{"compound": "bond scission of adsorbed CH3NH2 that gives CH3NH* and H* on rhodium (111)", "method": "RPBE//rev-vdW-DF2", "forward activation barrier from the adsorbed reactant [eV]": 1.38, "apparent activation energy relative to the gas-phase reactant [eV]": 0.79}